Simulation summary

Calculations on Ta₂CuAl [Pmmm, orthorhombic] with revPBE yield a D(E) averaged from about 0.2 eV below to about 0.2 eV above E_F of 0.528 states/eV per atom.
With r²SCAN, we obtain for TaGeSi [P4mm, tetragonal] (in the unit cell of WGeSi) a computed VBM–CBM gap of 0.00 eV. In experiments on unstrained TaGeSi (phase not stated), the band gap is 0 eV (metallic, no gap).